DFT results

Formula; Space group; System; Method; Remark; Result
monoclinic Pt2VTeSe5; Cm, No. 8; -; hybrid DFT (HSE06); -; "density of states within about 0.2 eV of the Fermi level 0.145 states/eV per atom; spin polarisation near the Fermi level -10.16 %; largest spin moment on one atom 1.322 μB"
Ag3Al5; Cm; -; DFT (PBEsol); -; density of states within about 0.2 eV of the Fermi level 0.258 states/eV per atom
monoclinic La4As2SSe2; C2/m, No. 12; uniaxially strained by +2% along [010]; DFT (PBEsol); -; "density of states within about 0.2 eV of the Fermi level 0.373 states/eV per atom; energy relative to the unstrained cell 2.209 meV/atom; uniaxial stress, positive in tension 1.332 GPa"
tetragonal Hf4VC2N3; I4mm, No. 107; -; hybrid DFT (HSE06); -; density of states within about 0.2 eV of the Fermi level 0.340 states/eV per atom
cubic Ni7Mg; Fm-3m, No. 225; +0.5% (001) biaxial strain; WC; -; "density of states within about 0.2 eV of the Fermi level 1.236 states/eV per atom; spin polarisation near the Fermi level -65.38 %; largest spin moment on one atom 0.513 μB"
orthorhombic AgF2; Cmce, No. 64; +1.5% (010) biaxial strain, out-of-plane dimension fixed; r2SCAN+D3(BJ); -; "density of states within about 0.2 eV of the Fermi level 0.518 states/eV per atom; energy relative to the unstrained cell 3.001 meV/atom; mean in-plane stress, positive in tension 2.387 GPa"
AgCuCl6; R-3; -; vdW-DF3-opt2; -; density of states within about 0.2 eV of the Fermi level 1.006 states/eV per atom
tetragonal MgZr2Mo; P4/mmm, No. 123; -; TM; -; "density of states within about 0.2 eV of the Fermi level 0.949 states/eV per atom; mean Fermi velocity 3.285 10⁵ m/s"
TiAlBr6; R-3; -; DFT (r2SCAN); doubtful: the run may have ended in a false, metastable or unconverged electronic or spin state; density of states within about 0.2 eV of the Fermi level 0.542 states/eV per atom
CeNi; Cmcm; +1% uniaxial strain along [010]; DFT (r2SCAN); -; "density of states within about 0.2 eV of the Fermi level 2.035 states/eV per atom; mean Fermi velocity 1.619 10⁵ m/s"
hexagonal HfMnC; P-62m, No. 189; -2.4% (0001) biaxial strain, out-of-plane dimension fixed; OFR2; -; density of states within about 0.2 eV of the Fermi level 0.506 states/eV per atom
AgMnSi; P4/nmm; -; hybrid DFT (HSE06); -; "density of states within about 0.2 eV of the Fermi level 0.258 states/eV per atom; spin polarisation near the Fermi level 44.38 %; largest spin moment on one atom 4.075 μB"